DFT results

Q: What does DFT-PBEsol give for Hf5SiN8 (space group I-4)?
A: The electron effective mass m* is 2.15 m₀.

Q: What does DFT-PBEsol give for rhombohedral indium gallium aluminum oxide In2GaAlO6 (space group R3, rhombohedral) (uniaxially strained by -1% along [0001])?
A: The electron effective mass m* is 0.23 m₀.